At the transition-state theory on r2SCAN+rVV10 level, the reaction O-H* + SiMe3(NEt2) → O-SiMe3* + HNEt2 (SiMe3(NEt2) = (diethylamino)trimethylsilane) on SiOCH, modeled as methylated amorphous SiO2 with 2.8 Si-CH3 and 1.4 OH per nm² (lateral cell area 1.45 nm², under 10 Pa of gas) (remark: this method missed its lab check on sticking probabilities; one patch of a glass that a learned potential made; the slab may have a lower form) shows a lg(r_net / s⁻¹) per site, competing pathways excluded, T = 150 °C of -0.4, a lg(r_net / s⁻¹) per site, competing pathways excluded, T = 250 °C of -0.9, a lg(r_net / s⁻¹) per site, competing pathways excluded, T = 350 °C of -1.3 and a lg(r_net / s⁻¹) per site, competing pathways excluded, T = 450 °C of -1.5.